DFT results

Formula, Symmetry, System, Method, Remark, Result
Al4Co5, "I4/mmm, no. 139", -, DFT-r2SCAN, doubtful: the cell is unstable against strain in DFT, shear modulus (Hill average) 96.18 GPa; Young's modulus (Hill average) 239.9 GPa; elastic constant C11 225.8 GPa; elastic constant C12 136.3 GPa; elastic constant C13 114.2 GPa; elastic constant C33 243.1 GPa
Al2TeS4, C2/m, on the lattice of In2TeS4, BEEF-vdW, -, shear modulus (Hill average) 7.28 GPa; Young's modulus (Hill average) 16.04 GPa; Poisson's ratio (Hill average) 0.101